Calculated properties

Task: estimate the r²SCAN result for M-fergusonite PrNbO₄.
Answer: mean Bader effective charge QB of Pr 2.31 e, mean Bader effective charge QB of Nb 2.77 e and mean Bader effective charge QB of O -1.27 e

Q: What does r²SCAN give for Zr₂Co₃Zn (R3̄m)?
A: The reflectance (λ = 450 nm) is 56 %, the reflectance (λ = 550 nm) is 57 %, the reflectance (λ = 633 nm) is 59 % and the reflectance (λ = 650 nm) is 59 %.

Q: What does r²SCAN give for Ga5Al2 (C2/c)?
A: The interband imaginary permittivity ε″ at 0.5 eV is 162, the interband imaginary permittivity ε″ at 0.75 eV is 97, the interband imaginary permittivity ε″ at 1 eV is 58, the interband imaginary permittivity ε″ at 1.25 eV is 44, the interband imaginary permittivity ε″ at 1.5 eV is 39 and the interband imaginary permittivity ε″ at 2 eV is 31.

Q: What does r²SCAN give for Sc2HfAs3 (I4/mmm)?
A: The Hf quadrupolar coupling magnitude is 625 MHz and the position of the highest-frequency peak in the hafnium NQR spectrum is 134 MHz.

Task: estimate the r²SCAN result for KLiPaS₃ (Cmcm).
Answer: electron effective mass m* 7.80 m_0

Task: estimate the r²SCAN result for Ti₂PtGe₂ (C2/m).
Answer: interband imaginary permittivity ε″ at 0.5 eV 62, interband imaginary permittivity ε″ at 0.75 eV 47, interband imaginary permittivity ε″ at 1 eV 36, interband imaginary permittivity ε″ at 1.25 eV 30, interband imaginary permittivity ε″ at 1.5 eV 27 and interband imaginary permittivity ε″ at 2 eV 21

Q: What does r²SCAN give for Ni₃Pd (I4/mmm)?
A: The abs. cross section per particle volume (small sphere in water, 400–700 nm) is 14 μm²/μm³ and the abs. cross section per particle volume (small sphere in water, 700–1350 nm) is 3.2 μm²/μm³.

Q: What does r²SCAN+U+rVV10 give for Cs₃Cr₂Cl₉ (P6₃/mmc)?
A: The electric field gradient Vzz at Cr is -0.14 ×10²¹ V/m², the Cr quadrupolar asymmetry parameter ηQ is 0.08, the Cr quadrupolar coupling magnitude is 0.507 MHz and the position of the highest-frequency peak in the chromium NQR spectrum is 0.254 MHz.

Q: What does r²SCAN give for PtInGa (P6̄2m)?
A: The shortest Pt–Ga distance is 2.63 angstrom and the shortest Pt–In distance is 2.77 angstrom.

Q: What does r²SCAN+rVV10 give for Tl2InP2S7 (C2/m)?
A: The mean Bader effective charge QB of Tl is 0.69 e, the mean Bader effective charge QB of In is 1.44 e, the mean Bader effective charge QB of P is 1.46 e and the mean Bader effective charge QB of S is -0.82 e.

Task: estimate the r²SCAN+rVV10 result for KYGe2Cl8 (P-1).
Answer: heat of formation -1.73 eV per atom

Q: What does r²SCAN+rVV10 give for C4H17N8O4PS2 (P-1)?
A: The electron DOS effective mass is 6.3 m_0, the effective DOS Nc (T = 300 K) is 3.9e+20 per cm³, the energy separation to the next conduction band is 0.11 eV, the hole eff. mass is 18 m_0, the mh* (DOS) is 9.9 m_0 and the effective density of states in the valence band at room temperature is 7.8e+20 per cm³.

Q: What does r²SCAN give for Ir₃Cu₂ (R3̄m)?
A: The Ir 5d PDOS at EF (states/eV/Ir atom) is 0.99 and the Cu 3d PDOS at EF (states/eV/Cu atom) is 0.28.

Q: What does r²SCAN give for Pd₃InSn₂ (P2₁/m)?
A: The abs. cross section per particle volume (small sphere in water, 400–700 nm) is 17 μm²/μm³ and the abs. cross section per particle volume (small sphere in water, 700–1350 nm) is 5.0 μm²/μm³.

Task: estimate the r²SCAN result for NiRh6Al5 (Cmmm).
Answer: shortest Rh–Al distance 2.54 angstrom and shortest Ni–Rh distance 2.58 angstrom

Task: estimate the r²SCAN result for Ag₈Zn₂Al (C2/m).
Answer: average volume per atom 16.4 Å³/atom

Task: estimate the r²SCAN result for Cu₂CoTe₃ (C2/m).
Answer: mean Bader effective charge QB of Cu 0.18 e, mean Bader effective charge QB of Co 0.24 e and mean Bader effective charge QB of Te -0.20 e

Task: estimate the r²SCAN result for Sc₂MgMn (P4/mmm).
Answer: logarithmic volume derivative of the magnetic moment 0.45 and bulk modulus 55.8 GPa

Q: What does r²SCAN give for HfFeCoSn (F4̄3m)?
A: The Fe-site μ_spin magnitude (incl. SOC) is 1.74 μB and the Co-site μ_spin magnitude (incl. SOC) is 1.29 μB.

Q: What does r²SCAN give for 121Sb Mössbauer spectroscopy of BaAu₆Sb₂ (P4/mmm)?
A: The Sb IS vs. InSb is -0.50 mm/s, the Sb quadrupole interaction eQV_zz is -6.43 mm/s, the electric field gradient Vzz at Sb is 14.7 ×10²¹ V/m² and the Sb quadrupolar asymmetry parameter ηQ is 0.00.

Q: What does r²SCAN give for MnIr₃ (I4/mmm)?
A: The N(EF) with SOC is 0.82 per eV per atom and the SOC-corrected cohesive energy is 5.84 eV per atom.

Q: What does r²SCAN give for Hf₂ZrIr₂In₃ (Amm2) (remark: metallic, and in good metals electrons carry most of the heat)?
A: The bulk-to-shear modulus ratio is 2.24, the speed of sound (longitudinal) is 4.27 km s⁻¹, the shear wave velocity is 2.26 km s⁻¹, the mean acoustic wave velocity is 2.52 km s⁻¹, the Debye temperature (ΘD) is 278 K and the κph,min is 0.67 W/(m·K).

Task: estimate the r²SCAN+rVV10 shifted to the HSE06 gap result for CsErCdSe3 (Cmcm).
Answer: long-wavelength limit of the optical refractive index n∞ 2.31, high-frequency dielectric constant 5.36, refractive index at 589 nm 2.45, static electronic birefringence 0.129, birefringence value (Δn) at λ = 589 nm 0.167 and constringence 12

Q: What does r²SCAN+rVV10 give for In₃Te (Imm2)?
A: The worst-axis ρ0λ is 25.3 ×10⁻¹⁶ Ω m².